First-principles data

## full-Heusler TiRu2Al
OFR2 results
formation energy per atom: -0.77 eV per atom

## CaScNi2Al4 (Amm2)
MACE-MPA-0 (machine-learned potential) results
formation energy per atom: -0.54 eV per atom

## TaNi2Al3 (P4/mmm, No. 123)
MS2 results
formation energy per atom: -0.52 eV per atom

## HfZr2TaN4 (P2/m, No. 10)
HSE06 results
formation energy per atom: -1.60 eV per atom

## NbAl5 (Amm2, No. 38)
HSE06 results
formation energy per atom: -0.16 eV per atom

## RbK2TlBr4 (P2/m, No. 10)
PBEsol results
formation energy per atom: -1.61 eV per atom

## NiAg3In2 (P-3m1, No. 164)
PBEsol results
formation energy per atom: -0.01 eV per atom

## LaYAl2 (P4/mmm, No. 123)
HSE06 results
formation energy per atom: -0.47 eV per atom

## Hf2TiInC (P4/mmm, No. 123)
HSE06 results
formation energy per atom: -0.57 eV per atom

## Mo3Rh2Ni (P-6m2, No. 187)
LDA results
remark: doubtful: it includes the strain energy of another functional's geometry
formation energy per atom: -0.02 eV per atom

## Ta3Ir2In3 (P-62m, No. 189)
PBEsol results
formation energy per atom: -0.21 eV per atom

## Zr6AlGa2C3 (C2/m, No. 12)
optB88-vdW results
formation energy per atom: -0.80 eV per atom

## BaCaAuAs (F-43m, No. 216)
SCAN results
formation energy per atom: -1.06 eV per atom

## Ga7N3As4 (R3, No. 146)
HSE06 results
formation energy per atom: -0.28 eV per atom

## BaRh6Si4 (P-6m2, No. 187)
vdW-DF-cx results
formation energy per atom: -0.83 eV per atom

## Ni2AuZn (Cmmm, No. 65)
r2SCAN results
formation energy per atom: -0.05 eV per atom

## Ca3Ni2O5 (Immm, No. 71)
rVV10 results
remark: doubtful: it includes the strain energy of another functional's geometry
formation energy per atom: -2.32 eV per atom

## HfZrAuAg (P4mm, No. 99)
r2SCAN results
formation energy per atom: -0.37 eV per atom

## VSi2 (Fddd, No. 70)
PBEsol results
formation energy per atom: -0.57 eV per atom
experimental value: VSi2 (hexagonal, P6222): formation enthalpy -125.6 kJ/mol

## ordered Cs2ZnSn0.5Si0.5 (Amm2, No. 38)
r2SCAN results
formation energy per atom: -0.18 eV per atom

## Mn3Si (P4/mmm, No. 123)
LDA results
formation energy per atom: -0.28 eV per atom
experimental value: Mn3Si (Fm-3m): formation enthalpy -136.8 kJ/mol

## RbICl (P-1, No. 2)
PBEsol results
formation energy per atom: -1.43 eV per atom

## SrIn2P2 (R-3m, No. 166)
PBEsol results
formation energy per atom: -0.62 eV per atom

## LuTaS4 (C2/c, No. 15)
BEEF-vdW results
remark: doubtful: it includes the strain energy of another functional's geometry
formation energy per atom: -1.34 eV per atom